| Formula | Space group | Theory | Incompressibility [GPa] |
|---|---|---|---|
| tetragonal AgCuCdSnSe4 | I-4 | r2SCAN+rVV10 | 58 |
| Ba2BiMgS5 | Cmc21 | r2SCAN+rVV10 | 44 |